DFT results

When the etch reaction AlF3(s) + 2 H2O(g) → AlF(OH)2(g) + 2 HF(g) of AlF3 in its bulk form in R-3c is calculated with rev-vdW-DF2//r²SCAN+rVV10 (remark: only r2SCAN+rVV10 has a lab check's verdict), the overall reaction energy per atom removed is 3.74 eV.
We ran HSE06-D3(BJ)//r²SCAN+rVV10 on the etch reaction GaF3(s) + 2 CO(g) → GaF3(CO)2(g) of GaF3 in its bulk form in R-3c (remark: only r2SCAN+rVV10 has a lab check's verdict) and found that its overall reaction energy per atom removed is 1.65 eV.